Formula, Symmetry, Method, Result
AuCuF6, R-3, r²SCAN, C15 -8.2 GPa
In3Pd12Y, P4/mmm, r²SCAN, ratio of absorption cross-section to particle volume for a small sphere suspended in water at wavelengths of 400 to 700 nm 16 μm²/μm³; ratio of absorption cross-section to particle volume for a small sphere suspended in water at wavelengths of 700 to 1350 nm 5.3 μm²/μm³
La3Y, C2/m, r²SCAN, ρλ along the worst axis 22.5 ×10⁻¹⁶ Ω m²
F6RhZn, R-3, r²SCAN shifted to the HSE06 gap, "calculated optical absorption onset relative to Eg 0.05 eV; direct absorption edge (α = 10 μm⁻¹) 2.33 eV; direct-transition absorption coefficient α(589 nm) 0.00 per μm; ideal solar cell efficiency η (thickness L = 0.5 μm, direct absorption) 10.1 %"
Mo6Nb5Ta, Immm, r²SCAN, real part ε1 of the complex permittivity for 633 nm light -3.3; imaginary relative permittivity (2nk) at 633 nm 19
TaWMo, I4mm, r²SCAN, main component Vzz of the EFG tensor at Mo 0.51 ×10²¹ V/m²; asymmetry parameter of the electric field gradient at Mo 0.00; size of the Mo NMR quadrupolar coupling CQ 0.274 MHz; Mo NQR frequency ν_NQR (highest line) 0.082 MHz
Ca3In9Mg2, Immm, r²SCAN, elastic shear modulus 18.0 GPa; Young's modulus 47.5 GPa; Poisson's ratio 0.32; crystallographic density Dx 5.47 g/cm^3; bulk modulus of elasticity 43.7 GPa; universal anisotropy 0.32
Nb2Au, Fmmm, r²SCAN, unscreened free-electron (Drude) plasma energy 5.70 eV; lowest of the three principal unscreened plasma energies 4.50 eV; lowest volume plasmon energy Ep 12.55 eV; localised surface plasmon Q factor (−ε1/ε2) for 633 nm light 0.25; percentage of solar radiation absorbed by an opaque slab 35 %; VLT (10 nm film) 18 %
Ba2CuO2Se2Zn, P3m1, r²SCAN, avg. Bader charge (Ba) 1.50 e; avg. Bader charge (Cu) 0.66 e; avg. Bader charge (Zn) 0.93 e; avg. Bader charge (O) -1.33 e; avg. Bader charge (Se) -0.97 e
O4PaRb3, P2/c, r²SCAN, dNN(Pa–O) 2.09 Å; dNN(Rb–O) 2.71 Å
AgInSe4Sn, Imma, r²SCAN+rVV10, conduction-band effective mass along a 0.079 m_0; effective electron mass in the c direction 0.091 m_0; b-axis electron effective mass 0.11 m_0
STeU, Pnma, r²SCAN, avg. Bader charge (U) 1.95 e; avg. Bader charge (Te) -0.84 e; avg. Bader charge (S) -1.11 e